Calculated properties

RPBE//rev-vdW-DF2 predicts that the reaction 1/2 [IrCl3]2(g) + 3/2 H2(g) → Ir(s) + 3 HCl(g) (remark: this method missed its lab check, putting depositions too far uphill) has an E_elec(products) − E_elec(reactants) of -1.82 eV, a free energy of reaction, ΔGr, at 200 °C and a partial pressure of 1 bar for each gas of -2.52 eV, a free energy of reaction, ΔGr, at 300 °C and a partial pressure of 1 bar for each gas of -2.66 eV and a free energy of reaction, ΔGr, at 400 °C and a partial pressure of 1 bar for each gas of -2.80 eV.
rev-vdW-DF2 predicts that the overall ALD reaction Mo(PF3)6(g) + 18 CH3CH2OH(g) → Mo(s) + 18 CH3CHO(g) + 6 PH3(g) + 18 HF(g) (remark: this method missed its lab check, putting depositions too far uphill) has an E_elec(products) − E_elec(reactants) of 27.33 eV, a free energy of reaction, ΔGr, at 200 °C and a partial pressure of 1 bar for each gas of 6.59 eV, a free energy of reaction, ΔGr, at 300 °C and a partial pressure of 1 bar for each gas of 3.03 eV and a free energy of reaction, ΔGr, at 400 °C and a partial pressure of 1 bar for each gas of -0.54 eV.
rev-vdW-DF2 predicts that the reaction Ni(CH2CHCH2)Cp(g) + 1.089 AlH(CH3)2(g) → NiAl(s) + 0.08929 AlCp(g) + 1.946 CpH(g) + 11/4 H2(g) (remark: this method missed its lab check, putting depositions too far uphill) has an E_elec(products) − E_elec(reactants) of -0.80 eV, a free energy of reaction, ΔGr, at 200 °C and a partial pressure of 1 bar for each gas of -2.35 eV, a free energy of reaction, ΔGr, at 300 °C and a partial pressure of 1 bar for each gas of -2.60 eV and a free energy of reaction, ΔGr, at 400 °C and a partial pressure of 1 bar for each gas of -2.85 eV.
r²SCAN+rVV10//rev-vdW-DF2 gives the net ALD reaction Ni(CH2CHCH2)2(g) + 2 SiH3N(CH3)2(g) → NiSi2(s) + 3 H2(g) + 2 CH3NCH2(g) + 2 CH3CHCH2(g) (remark: this method missed its lab check, putting depositions too far uphill) an E_elec(products) − E_elec(reactants) of 0.11 eV, a free energy of reaction, ΔGr, at 200 °C and a partial pressure of 1 bar for each gas of -2.70 eV, a free energy of reaction, ΔGr, at 300 °C and a partial pressure of 1 bar for each gas of -3.22 eV and a free energy of reaction, ΔGr, at 400 °C and a partial pressure of 1 bar for each gas of -3.75 eV.
rev-vdW-DF2 gives the reaction Ru(PhEt)(chd)(g) + 4 N2H4(g) → Ru(s) + C6H6(g) + 8 HCN(g) + 10 H2(g) (PhEt: ethylbenzene, chd: 1,3-cyclohexadiene) (remark: this method missed its lab check, putting depositions too far uphill) an E_elec(products) − E_elec(reactants) of 9.61 eV, a free energy of reaction, ΔGr, at 200 °C and a partial pressure of 1 bar for each gas of -2.57 eV, a free energy of reaction, ΔGr, at 300 °C and a partial pressure of 1 bar for each gas of -4.53 eV and a free energy of reaction, ΔGr, at 400 °C and a partial pressure of 1 bar for each gas of -6.53 eV.
optB88-vdW//rev-vdW-DF2 gives the reaction 16/3 RuAl(s) + Ru(Me-amd)2(CO)2(g) → 2/3 Al2O3(s) + 4 AlN(s) + 19/3 Ru(s) + 11/2 C(s) + 9/2 CH4(g) (Me-amd: N,N'-dimethylacetamidinate) (remark: this method missed its lab check, putting depositions too far uphill) an E_elec(products) − E_elec(reactants) of -17.00 eV, a free energy of reaction, ΔGr, at 200 °C and a partial pressure of 1 bar for each gas of -18.24 eV, a free energy of reaction, ΔGr, at 300 °C and a partial pressure of 1 bar for each gas of -18.42 eV and a free energy of reaction, ΔGr, at 400 °C and a partial pressure of 1 bar for each gas of -18.58 eV.
optB88-vdW//rev-vdW-DF2 gives the reaction RuH2(PF3)4(g) + SiCl4(g) + H2(g) → RuSi(s) + 4 PF3(g) + 4 HCl(g) (remark: this method missed its lab check, putting depositions too far uphill) an E_elec(products) − E_elec(reactants) of 4.21 eV, a free energy of reaction, ΔGr, at 200 °C and a partial pressure of 1 bar for each gas of 0.25 eV, a free energy of reaction, ΔGr, at 300 °C and a partial pressure of 1 bar for each gas of -0.52 eV and a free energy of reaction, ΔGr, at 400 °C and a partial pressure of 1 bar for each gas of -1.27 eV.
RPBE//rev-vdW-DF2 predicts that the reaction 2 Ru(CO)4(g) + 3 SiH3N(CH3)2(g) → Ru2Si3(s) + 3 CH3NCH2(g) + 8 CO(g) + 6 H2(g) (remark: this method missed its lab check, putting depositions too far uphill) has an E_elec(products) − E_elec(reactants) of 4.63 eV, a free energy of reaction, ΔGr, at 200 °C and a partial pressure of 1 bar for each gas of -3.68 eV, a free energy of reaction, ΔGr, at 300 °C and a partial pressure of 1 bar for each gas of -5.19 eV and a free energy of reaction, ΔGr, at 400 °C and a partial pressure of 1 bar for each gas of -6.69 eV.
rev-vdW-DF2 gives the reaction 3 Ir(C2H4)2Cp(g) + 5/3 Si3H8(g) → Ir3Si5(s) + 3 CpH(g) + 6 C2H4(g) + 31/6 H2(g) (remark: this method missed its lab check, putting depositions too far uphill) an E_elec(products) − E_elec(reactants) of -6.32 eV, a free energy of reaction, ΔGr, at 200 °C and a partial pressure of 1 bar for each gas of -12.42 eV, a free energy of reaction, ΔGr, at 300 °C and a partial pressure of 1 bar for each gas of -13.61 eV and a free energy of reaction, ΔGr, at 400 °C and a partial pressure of 1 bar for each gas of -14.78 eV.
RPBE//rev-vdW-DF2 predicts that the reaction 3 RhCp(CO)2(g) + 4 SiH4(g) → Rh3Si4(s) + 3 CpH(g) + 6 CO(g) + 13/2 H2(g) (remark: this method missed its lab check, putting depositions too far uphill) has an E_elec(products) − E_elec(reactants) of -0.78 eV, a free energy of reaction, ΔGr, at 200 °C and a partial pressure of 1 bar for each gas of -6.11 eV, a free energy of reaction, ΔGr, at 300 °C and a partial pressure of 1 bar for each gas of -7.14 eV and a free energy of reaction, ΔGr, at 400 °C and a partial pressure of 1 bar for each gas of -8.18 eV.
optB88-vdW//rev-vdW-DF2 predicts that the reaction 1/2 [Al(N(CH3)2)3]2(g) + IrCp(CO)2(g) → IrAl(s) + CpH(g) + 3 CH3NCH2(g) + 2 CO(g) + H2(g) (remark: this method missed its lab check, putting depositions too far uphill) has an E_elec(products) − E_elec(reactants) of 4.75 eV, a free energy of reaction, ΔGr, at 200 °C and a partial pressure of 1 bar for each gas of 0.10 eV, a free energy of reaction, ΔGr, at 300 °C and a partial pressure of 1 bar for each gas of -0.74 eV and a free energy of reaction, ΔGr, at 400 °C and a partial pressure of 1 bar for each gas of -1.58 eV.
rev-vdW-DF2 gives the reaction MoOCl4(g) + 4 SiHCl3(g) + 3 H2(g) → MoSi2(s) + SiCl4(g) + SiCl3OH(g) + 9 HCl(g) (remark: this method missed its lab check, putting depositions too far uphill) an E_elec(products) − E_elec(reactants) of 2.22 eV, a free energy of reaction, ΔGr, at 200 °C and a partial pressure of 1 bar for each gas of 0.39 eV, a free energy of reaction, ΔGr, at 300 °C and a partial pressure of 1 bar for each gas of 0.00 eV and a free energy of reaction, ΔGr, at 400 °C and a partial pressure of 1 bar for each gas of -0.39 eV.
r²SCAN+rVV10//rev-vdW-DF2 predicts that the reaction Ru(EtCp)2(g) + Al(CH3)3(g) → RuAl(s) + 17/7 cyclo[C(CHCH3)CHCHCHCH](g) + 53/14 H2(g) (remark: this method missed its lab check, putting depositions too far uphill) has an E_elec(products) − E_elec(reactants) of 3.26 eV, a free energy of reaction, ΔGr, at 200 °C and a partial pressure of 1 bar for each gas of 0.05 eV, a free energy of reaction, ΔGr, at 300 °C and a partial pressure of 1 bar for each gas of -0.47 eV and a free energy of reaction, ΔGr, at 400 °C and a partial pressure of 1 bar for each gas of -1.00 eV.
RPBE//rev-vdW-DF2 gives the reaction Nb(CH3O)5(g) + 2 SiH3CH3(g) → NbSi2(s) + 5 HCHO(g) + 9/2 H2(g) + 2 CH4(g) (remark: this method missed its lab check, putting depositions too far uphill) an E_elec(products) − E_elec(reactants) of 5.83 eV, a free energy of reaction, ΔGr, at 200 °C and a partial pressure of 1 bar for each gas of -0.19 eV, a free energy of reaction, ΔGr, at 300 °C and a partial pressure of 1 bar for each gas of -1.24 eV and a free energy of reaction, ΔGr, at 400 °C and a partial pressure of 1 bar for each gas of -2.29 eV.
RPBE//rev-vdW-DF2 gives the reaction 2 PtCl2(CO)2(g) + 2 SiH2I2(g) → Pt2Si(s) + SiCl4(g) + 4 CO(g) + 2 H2(g) + 2 I2(g) (remark: this method missed its lab check, putting depositions too far uphill) an E_elec(products) − E_elec(reactants) of 0.20 eV, a free energy of reaction, ΔGr, at 200 °C and a partial pressure of 1 bar for each gas of -2.86 eV, a free energy of reaction, ΔGr, at 300 °C and a partial pressure of 1 bar for each gas of -3.44 eV and a free energy of reaction, ΔGr, at 400 °C and a partial pressure of 1 bar for each gas of -4.00 eV.
RPBE//rev-vdW-DF2 predicts that the reaction 3 Al(CH3)3(g) + 1/2 [ScBr3]2(g) → Al3Sc(s) + 3 C2H6(g) + 3 CH3Br(g) (remark: this method missed its lab check, putting depositions too far uphill) has an E_elec(products) − E_elec(reactants) of 2.11 eV, a free energy of reaction, ΔGr, at 200 °C and a partial pressure of 1 bar for each gas of 1.91 eV, a free energy of reaction, ΔGr, at 300 °C and a partial pressure of 1 bar for each gas of 1.81 eV and a free energy of reaction, ΔGr, at 400 °C and a partial pressure of 1 bar for each gas of 1.74 eV.
optB88-vdW//rev-vdW-DF2 gives the reaction TiBr4(gas) + 7/6 Al(CH3)3(gas) ⟶ TiAl(solid) + 1/6 AlBr3(gas) + 7/2 CH3Br(gas) (remark: this method missed its lab check, putting depositions too far uphill) an E_elec(products) − E_elec(reactants) of 4.21 eV, a free energy of reaction, ΔGr, at 200 °C and a partial pressure of 1 bar for each gas of 3.65 eV, a free energy of reaction, ΔGr, at 300 °C and a partial pressure of 1 bar for each gas of 3.53 eV and a free energy of reaction, ΔGr, at 400 °C and a partial pressure of 1 bar for each gas of 3.41 eV.
RPBE//rev-vdW-DF2 gives the reaction Al(CH3CH(CH2)CH3)3(g) + Rh(CH2CHCH2)3(g) → RhAl(s) + 3 CH3C(CH2)CH3(g) + 3 CH2CCH2(g) + 3 H2(g) (remark: this method missed its lab check, putting depositions too far uphill) an E_elec(products) − E_elec(reactants) of 2.28 eV, a free energy of reaction, ΔGr, at 200 °C and a partial pressure of 1 bar for each gas of -3.73 eV, a free energy of reaction, ΔGr, at 300 °C and a partial pressure of 1 bar for each gas of -4.79 eV and a free energy of reaction, ΔGr, at 400 °C and a partial pressure of 1 bar for each gas of -5.84 eV.
optB88-vdW//rev-vdW-DF2 predicts that the reaction 3/4 TiSi2(s) + SiHCl3(g) → 5/2 Si(s) + 3/4 TiCl4(g) + 1/2 H2(g) (remark: this method missed its lab check, putting depositions too far uphill) has an E_elec(products) − E_elec(reactants) of -0.52 eV, a free energy of reaction, ΔGr, at 200 °C and a partial pressure of 1 bar for each gas of -0.65 eV, a free energy of reaction, ΔGr, at 300 °C and a partial pressure of 1 bar for each gas of -0.67 eV and a free energy of reaction, ΔGr, at 400 °C and a partial pressure of 1 bar for each gas of -0.70 eV.
optB88-vdW//rev-vdW-DF2 predicts that the reaction Ta(CH3)3Cl2(g) + 5 Al(CH3)3(g) → Al3Ta(s) + 3/2 Al(CH3)2Cl(g) + 1/2 AlCl(g) + 15 CH3(g) (remark: this method missed its lab check, putting depositions too far uphill) has an E_elec(products) − E_elec(reactants) of 25.17 eV, a free energy of reaction, ΔGr, at 200 °C and a partial pressure of 1 bar for each gas of 16.95 eV, a free energy of reaction, ΔGr, at 300 °C and a partial pressure of 1 bar for each gas of 15.50 eV and a free energy of reaction, ΔGr, at 400 °C and a partial pressure of 1 bar for each gas of 14.07 eV.
optB88-vdW//rev-vdW-DF2 predicts that the reaction Co(iPr-amd)2(g) + 2 SiH3CH3(g) → CoSi2(s) + 2 CH3CCH(g) + 4 CH3CN(g) + 2 C2H4(g) + 9 H2(g) (iPr-amd: N,N'-diisopropylacetamidinate) (remark: this method missed its lab check, putting depositions too far uphill) has an E_elec(products) − E_elec(reactants) of 10.53 eV, a free energy of reaction, ΔGr, at 200 °C and a partial pressure of 1 bar for each gas of -1.00 eV, a free energy of reaction, ΔGr, at 300 °C and a partial pressure of 1 bar for each gas of -2.99 eV and a free energy of reaction, ΔGr, at 400 °C and a partial pressure of 1 bar for each gas of -4.98 eV.
rev-vdW-DF2 predicts that the reaction Rh(C2H4)2(acac)(g) + 3/4 chd(g) → Rh(s) + 5/4 C6H6(g) + 2 C2H4(g) + 2 CO(g) + 11/4 H2(g) (acac: acetylacetonate, chd: 1,3-cyclohexadiene) (remark: this method missed its lab check, putting depositions too far uphill) has an E_elec(products) − E_elec(reactants) of 3.16 eV, a free energy of reaction, ΔGr, at 200 °C and a partial pressure of 1 bar for each gas of -1.81 eV, a free energy of reaction, ΔGr, at 300 °C and a partial pressure of 1 bar for each gas of -2.67 eV and a free energy of reaction, ΔGr, at 400 °C and a partial pressure of 1 bar for each gas of -3.53 eV.
optB88-vdW//rev-vdW-DF2 gives the reaction Ni(Me-amd)2(g) + 2 Al(C2H5)3(g) → Ni(s) + 2 Al(Me-amd)(C2H5)2(g) + C2H4(g) + C2H6(g) (Me-amd: N,N'-dimethylacetamidinate) (remark: this method missed its lab check, putting depositions too far uphill) an E_elec(products) − E_elec(reactants) of -3.95 eV, a free energy of reaction, ΔGr, at 200 °C and a partial pressure of 1 bar for each gas of -4.49 eV, a free energy of reaction, ΔGr, at 300 °C and a partial pressure of 1 bar for each gas of -4.60 eV and a free energy of reaction, ΔGr, at 400 °C and a partial pressure of 1 bar for each gas of -4.71 eV.
r²SCAN+rVV10//rev-vdW-DF2 predicts that the reaction Rh(CH2CHCH2)3(g) + 5/2 SiH2Cl2(g) → RhSi(s) + 3 CH3CHCH2(g) + 3/2 SiCl2(g) + 2 HCl(g) (remark: this method missed its lab check, putting depositions too far uphill) has an E_elec(products) − E_elec(reactants) of 0.43 eV, a free energy of reaction, ΔGr, at 200 °C and a partial pressure of 1 bar for each gas of -1.90 eV, a free energy of reaction, ΔGr, at 300 °C and a partial pressure of 1 bar for each gas of -2.40 eV and a free energy of reaction, ΔGr, at 400 °C and a partial pressure of 1 bar for each gas of -2.88 eV.